formula	system	functional	remark	net Bader charge of the carbon atom in the ground state [e]
bare, unpassivated (001) surface of the monoclinic polymorph of HfO2	C atom (bonded to 2 F and C, and to O of the surface) of intact adsorbed hexafluorobutadiene, surface coverage 0.95 nm⁻²	r2SCAN on r2SCAN+rVV10 geometries	the surface is metastable, as it has a lower form; at best metastable, as a reacted form is lower; a bond of the surface opens	1.72